| Formula | Case | Method | Remark | Result |
|---|---|---|---|---|
| amorphous SiO₂ with 4.1 OH/nm² | reaction MoOF4 → MoOF3* + F* (opening one of the surface's Si-O bonds), 1.45 nm² supercell | rev-vdW-DF2//r²SCAN+rVV10 | r2SCAN+rVV10 missed its lab check on barriers; one patch of a glass that a learned potential made; the slab has a lower form | activation energy E_a referenced to the adsorbed state 0.80 eV; saddle-point energy relative to the isolated reactants -0.06 eV |
| (110)-oriented silicon in which every top surface atom carries one H atom | etch step (*Si)(*SiH)2SiH + HF(g) + H2O(g) → (*Si)(*SiH)SiHF + *SiH2 + H2O(g) (HF breaking the Si-Si chain bond, with H2O as the proton's relay), 1.25 nm² surface cell | HSE06-D3(BJ)//r²SCAN+rVV10 with a CCSD(T) cluster correction | r2SCAN+rVV10 missed its lab check on barriers; a lower path may exist | forward barrier from the adsorbed state 2.45 eV; ΔE_TS vs. isolated reactants 1.88 eV; backward activation energy E_a,b (adsorbed products as reference) 2.24 eV |
| otherwise hydrogen-terminated Si(110) surface | reaction SiH3CH3(g) → SiH2CH3* + H* (dissociative adsorption; SiH2CH3 goes to the Ge atom and H to the Si atom) at two bonded surface atoms (bare Si and bare Ge), 1.25 nm² surface cell | r²SCAN+rVV10 | this method missed its lab check on barriers | E_a (relative to the adsorbed state) 0.47 eV; energy of the transition state above the separated reactants -0.06 eV; reverse reaction barrier 2.05 eV; overall energy barrier (largest rise from any state to a later one) 0.47 eV |
| NH₂/NH-terminated amorphous Si₃N₄ (4.3 NH₂/nm², 4.3 NH/nm²) | reaction [C5H7O2]* + WF6 → F* + [C5H7O2]WF5 at a full inhibitor layer of acetylacetone (enol) (bound by Hacac + NH2* → C5H7O2* + NH3; 3.4 per nm²), 1.16 nm² supercell | rev-vdW-DF2//r²SCAN+rVV10 | not checked against measurements; a higher saddle may lie on the way; an unconfirmed saddle; its edge-sharing tetrahedra may be unusually reactive; its electronic state is in doubt; one patch of a glass that a learned potential made; the slab has a lower form | activation energy E_a referenced to the adsorbed state 3.12 eV |
| amorphous Al₂O₃ with 7.2 OH/nm² | reaction MeSH → SMe* + H* (by S-H scission; MeSH = methanethiol), 1.11 nm² supercell | ωB97M-V//r²SCAN+rVV10 | r2SCAN+rVV10 missed its lab check on barriers; one patch of a glass that a learned potential made; the slab has a lower form | activation energy E_a referenced to the adsorbed state 0.96 eV; saddle-point energy relative to the isolated reactants 0.17 eV |
| chlorinated (1̄11) surface of monoclinic HfO₂, with 2.3 terminal and 6.9 bridging Cl per nm² | etch step *HfCl2 + *O + HF(g) + HF(g) → *HfCl2-F + *O-H + HF(g) (HF splitting its H-F bond over HfCl2 and O, with a second HF as the proton's relay), at a site where one Hf atom starts bonded to O at 1.98, O at 2.03, O at 2.06, O at 2.17, O at 2.31, Cl at 2.42, Cl at 2.73 Å, 1.31 nm² cell | r²SCAN+rVV10 | not checked against measurements; a higher saddle may lie on the way; includes the strain of a crowded layer | activation energy E_a, referenced to the adsorbed state 1.27 eV; ΔE_TS (relative to the separated reactants) 0.49 eV; transition-state energy relative to the adsorbed products 0.61 eV |
| bare anatase TiO₂(001) surface | etch step CHF3(g) → CF2 (near the surface, with no covalent bond to it) + F (on 1 Ti) + H (on 1 O) (CHF3 breaking its C-F bond), 1.28 nm² surface cell | r²SCAN+rVV10 | not checked against measurements; a higher saddle may lie on the way; the saddle covers only a later part of the step | activation energy E_a, referenced to the adsorbed state 0.66 eV; ΔE_TS (relative to the separated reactants) 0.07 eV; overall barrier (largest rise from any state to a later one) 0.66 eV |
| Ge(111), with one H on each top Ge atom | etch step (*Ge)3GeH + H2O(g) + H2O(g) → (*Ge)3Ge(OH) + H2(g) + H2O(g) (H2O replacing H, with a second H2O as the proton's relay), 1.25 nm² cell | RPBE//r²SCAN+rVV10 | r2SCAN+rVV10 missed its lab check on barriers | forward barrier from the adsorbed state 1.70 eV; ΔE_TS vs. isolated reactants 1.73 eV; backward activation energy E_a,b (adsorbed products as reference) 1.72 eV; maximum energy increase from any state to any later state along the reaction path, counting desorption 1.73 eV |
| otherwise clean AlN(101̄0) surface | reaction Cl* + H* → HCl(g) (recombinative desorption) at two bonded surface atoms (Al-Cl and N-H), 1.23 nm² surface cell | RPBE//r²SCAN+rVV10 | r2SCAN+rVV10 missed its lab check on barriers; no saddle was found | activation barrier 2.89 eV |
| clean (110) facet of Ta | reaction aniline → C6H6N* + H* (by C-H scission), 1.23 nm² supercell | optB88-vdW//r²SCAN+rVV10 | r2SCAN+rVV10 missed its lab check on barriers | activation energy E_a referenced to the adsorbed state 0.51 eV; saddle-point energy relative to the isolated reactants -2.34 eV |